[DFT-PBEsol] Nb₂Ni₂GeSi in Pmc2₁: density of electronic states g(E) within roughly 0.4 eV on either side of the Fermi level = 0.617 states/eV per atom
[PBEsol+SOC] FeCoAl in P6₃/mmc: density of electronic states g(E) within roughly 0.2 eV on either side of the Fermi level = 0.858 states/eV per atom, maximum local spin moment = 2.293 μ_B, largest magnitude of the atomic orbital moment μL = 0.058 μ_B
[r2SCAN+D3(BJ)] C2H4N2S2 in P21/c, at 2 GPa (remark: doubtful): hole effective mass (harmonic mean over directions) = 2.443 m_0
[DFT-r2SCAN] BaAg₂Pd in Cmcm, (100)-plane biaxial strain: +0.8%: density of electronic states g(E) within roughly 0.2 eV on either side of the Fermi level = 0.351 states/eV per atom, energy difference ΔE with respect to the unstrained lattice = 0.383 meV atom⁻¹, mean in-plane normal stress in the tension-positive convention = 0.449 GPa
[DFT (LDA)] SnSi₃O₆ in R3, lattice parameters set to SnGe₃O₆ values: calculated Eg^dir = 1.695 eV
[RPA@r2SCAN] TiHgS₂ in R3̄m: heat of formation = -1.12 eV atom⁻¹
[MS-PBEl] W₃RuN₄ in Fmm2: density of electronic states g(E) within roughly 0.4 eV on either side of the Fermi level = 0.381 states/eV per atom
[DD-RSH-CAM] InNbO4 in P2/c, +2% biaxial strain in the (001) plane: calculated Eg^dir = 5.907 eV
[DFT-r2SCAN] MnBSbO in Pmc2₁, lattice parameters set to MnBAsO values: magnetic moment = 0.00 μB per atom
[SevenNet-0 (machine-learned potential)] Ca₆In₂O in Fm3̄m: lowest zone-center optical phonon frequency (negative if imaginary) = 44.90 cm^-1
[PET-OMat-S (machine-learned potential)] Ca8Ni3Pt in Pm: G_VRH = 14.31 GPa, Young's modulus (Voigt–Reuss–Hill average) = 36.11 GPa, Poisson's ratio (Hill) = 0.262, longitudinal wave speed cL in a polycrystal = 3.675 km s⁻¹, speed of sound (shear waves, polycrystal) = 2.087 km s⁻¹, Debye temperature from elastic constants = 224.5 K
[DFT-PBEsol] NbRuCo4 in F-43m: average volume per atom = 11.9 Å3/atom
[DFT-r2SCAN] SrPdBr6 in R-3m: ρ = 4.088 g/cm³, mean nearest-neighbour (NN) spacing = 2.572 Å, unit-cell edge length a = 11.22 Å, c-axis lattice parameter = 7.530 Å, average first-shell bond length around the Br site = 2.498 Å
[r2SCAN+rVV10] Pb₄H₈N₂S₂ in C2/c: effective mass of electrons = 0.58 m_0
[DFT-r2SCAN] Tl₂CuCl₂Br₂ in I4/mmm: density of electronic states g(E) within roughly 0.2 eV on either side of the Fermi level = 0.488 states/eV per atom
[DFT-r2SCAN] IrCu₂Te₆ in P3̄1m: heat of formation = -0.11 eV atom⁻¹